First-principles data

Calculations on Br substituting for Cl in a sheet of ScOCl (1 in 8) with HISS yield a calculated widest DOS gap near the Fermi level EF of 6.259 eV and a calculated energy separation between the highest filled and lowest empty states of 6.259 eV.
Calculations on the Ge(Si) defect in triclinic Cu4NiSi2S7 in P1 (substituted fraction x = 1/4) with PET-OMat-S (machine-learned potential) yield an energy of substitution of 0.73 eV.
With HSE06 hybrid DFT, we obtain for the (110) surface of BeO in F-43m (5.4 Å film) an ionization potential (IP) of 8.38 eV.
With GGA-PBEsol, we obtain for a vanadium dopant on a Mo site in rhombohedral CrMoF6 in R-3 (substituted fraction x = 1/4) a DOS within ~0.4 eV of EF of 0.331 states/eV per atom, an electron spin polarization in an energy window around EF of 99.99 %, a total magnetization of the cell of 23 μ_B and a highest spin magnetic moment among all atomic sites of 2.694 μ_B.
Calculations on Ti10Si7 in P-31m with PBEsol+DMFT yield a largest persistent d-electron local moment in the paramagnet of 0.163 μ_B and a largest instantaneous d-shell magnetic moment of 1.645 μ_B.
Calculations on a (0001) film of TiCo3 (about 8 Å thick) with DFT-LDA yield a DOS within ~0.2 eV of EF of 1.333 states/eV per atom, an electron spin polarization in an energy window around EF of -31.55 % and a highest spin magnetic moment among all atomic sites of 1.235 μ_B.
Calculations on the (1 0 1) face of tetragonal Zr2TiZn3 in P4/mmm (9.2-Å-thick slab) with DFT-LDA yield a vacuum work function of 4.07 eV.
Calculations on the V(Al)^× defect in trigonal Sr3ZrAl2O9 in P-3m1 (45-site supercell) with HSE06 hybrid DFT yield a DOS within ~0.4 eV of EF of 0.505 states/eV per atom.
With SG4, we obtain for the (11-20) face of rhombohedral Pb2CdSnSe4 in R3m (10.5-Å-thick slab) (remark: doubtful: it includes the strain energy of another functional's geometry) a surface formation energy of 0.39 J m-2.
Calculations on SrLa2P in R3m with r2SCAN-L (remark: doubtful: it includes the strain energy of another functional's geometry) yield an enthalpy of formation of -0.80 eV per atom.
With GGA-PBEsol, we obtain for the (1 1 0) face of tetragonal Sc3PdNi2 in P4/mmm (6.7-Å-thick slab) a calculated energy band gap of 0.00 eV.
With GGA-PBEsol, we obtain for tetragonal Pd8Sn in I4/mmm an incompressibility of 195 GPa.
With BEEF-vdW, we obtain for the Pd(Si) defect in cubic Co2FeSi in Fm-3m (substituted fraction x = 1/8) a DOS within ~0.4 eV of EF of 0.765 states/eV per atom, a total magnetization of the cell of 43.36 μ_B and a highest spin magnetic moment among all atomic sites of 2.854 μ_B.
Calculations on the Se(P) defect in rhombohedral Sc8P3S4O in R-3m (substituted fraction x = 1/6) with HSE06 hybrid DFT yield a DOS within ~0.4 eV of EF of 0.337 states/eV per atom.
With CAM-B3LYP, we obtain for ScIn2CrS6 in R3 a calculated widest DOS gap near the Fermi level EF of 5.212 eV, a calculated energy separation between the highest filled and lowest empty states of 5.212 eV and a highest spin magnetic moment among all atomic sites of 2.946 μ_B.
Calculations on the (10-10) face of rhombohedral PbSnPo2 in R-3m (8.0-Å-thick slab) with HSE06 hybrid DFT yield a calculated minimum direct band gap of 0.889 eV.
Calculations on cubic Co8MnAl3Ga4 in Pm-3m with SevenNet-0 (machine-learned potential) yield a transverse sound velocity vt of the polycrystalline aggregate of 2.913 km/s and a θD from the mean sound velocity of 427.0 K.
Calculations on K3Na3Bi2 in P3m1 with GGA-PBEsol yield an enthalpy of formation of -0.39 eV per atom.
With r2SCAN meta-GGA, we obtain for the (0 1 0) face of orthorhombic NbPtGe in Pnma (9.8-Å-thick slab) a vacuum work function of 4.56 eV.
With SOGGA, we obtain for monoclinic cobalt digermanide in C2/m a DOS within ~0.2 eV of EF of 0.491 states/eV per atom.
Calculations on the O(F) defect in cubic potassium iron trifluoride in Pm-3m (4.17% O substitution) with r2SCAN meta-GGA yield an a-axis lattice constant of 4.095 angstrom, a mean dopant-site bond length (CN = 2) of 1.879 angstrom and a ΔV_atom/V_atom of 0.404 %.
Calculations on As substituting for Se in Cs2Li2ZrSe4 in C222 (1 in 16) with vdW-DF2 (remark: doubtful: it includes the strain energy of another functional's geometry) yield an energy of substitution of 2.41 eV.
Calculations on the (1 0 0) face of tetragonal YMnFeSi2 in I-4m2 (5.8-Å-thick slab) with DFT-LDA (remark: doubtful: it includes the strain energy of another functional's geometry) yield a surface formation energy of 2.61 J m-2.
Calculations on the Pd(Se)^× defect in rhombohedral Pd3Se2 in R32 (Pd-rich limit, 45-atom supercell) with GGA-PBEsol yield a defect formation enthalpy ΔHf of 2.16 eV.